First-principles data

* bare Ge(001)-2×1 surface, reaction SiH3Cl(g) → SiH2Cl* + H* (dissociative adsorption; SiH2Cl goes to the Sn atom and H to the Ge atom) at neighbouring atoms of two dimers in one row (bare Ge and bare Sn), 2.56 nm² cell: r2SCAN+rVV10 Si-Sn distance at the transition state (a bond that the reaction forms) 2.87 Å, H-Ge distance at the transition state (a bond that the reaction forms) 1.75 Å, Si-H distance at the transition state (a bond that the reaction breaks) 1.73 Å, lower bound on the transition state's imaginary frequency 129 cm-1